Crystal & System & Method & Remark & Result \\
\hline
bare Pd(111) surface & surface Pd atom (bonded to 9 Pd, and to W of the adsorbate; 0.1 Å above the adsorbate-free surface's top heavy atom; one of 3 alike) beside the adsorbed product of the step WF6 → WF5* + F*, coverage 0.95 × 10¹⁴ cm⁻² & r2SCAN on r2SCAN+rVV10 geometries & the product may have lower forms & Bader charge of Pd (ground state) -0.04 e; Bader charge of Pd (with the core hole, counting its charge) 0.15 e; range of the initial-state Pd 3d5/2 shifts over the like atoms (highest less lowest) 0.08 eV \\
an extra Pd atom in amorphous HfO2 & charge 0, mean over cells & r²SCAN & a learned potential made the glass & Bader charge of Pd (at the start of migration) 0.04 e; net spin moment (at the start of migration) 0.0 μB; distance from Pd to its nearest atom (at the start of migration) 2.08 Å; strain energy of the glass (at the start of migration) 0.66 eV \\